DFT results

N on the Ga site in GaN (charge +1, spin 1/2, about C3v symmetry, nucleus: Ga with 4 N at 1.91 to 2.04 Å, 2.91 Å from the atom with the most spin, mean of 3 alike) was studied in HSE06 (remark: the isotropic part lacks core polarization), where its ⁶⁹Ga A-tensor eigenvalue of least magnitude equals 51.9 MHz, its ⁶⁹Ga principal hyperfine coupling constant (second largest in magnitude) equals 52.6 MHz and its gallium-69 hyperfine parameter along the principal axis of strongest coupling equals 77.8 MHz.

Within HSE06, a pair made of N on the O site and the Ga vacancy in monoclinic Ga2O3 (charge +3, spin 1/2, on the Ga site with 4 O at a mean 1.84 Å and the O site with 3 Ga at a mean 1.91 Å, about Cs symmetry, nucleus: Ga with 5 O at 1.89 to 2.05 Å, 3.52 Å from the atom with the most spin, mean of 2 alike) (remark: the isotropic part lacks core polarization) is found to have a ⁶⁹Ga A-tensor eigenvalue of least magnitude of 5.98 MHz, a ⁶⁹Ga principal hyperfine coupling constant (second largest in magnitude) of 6.43 MHz and a gallium-69 hyperfine parameter along the principal axis of strongest coupling of 10.4 MHz.

Within HSE06, Ag on the Ga site in monoclinic InGaZnO4 (P2/m, No. 10) (Ga and Zn ordered in rows, charge -1, spin 1/2, about Cs symmetry, nucleus: Ga with 5 O at 1.90 to 1.97 Å, 3.08 Å from the atom with the most spin) (remark: the isotropic part lacks core polarization) is found to have a ⁶⁹Ga A-tensor eigenvalue of least magnitude of -29.8 MHz, a ⁶⁹Ga principal hyperfine coupling constant (second largest in magnitude) of -31.0 MHz and a gallium-69 hyperfine parameter along the principal axis of strongest coupling of -31.2 MHz.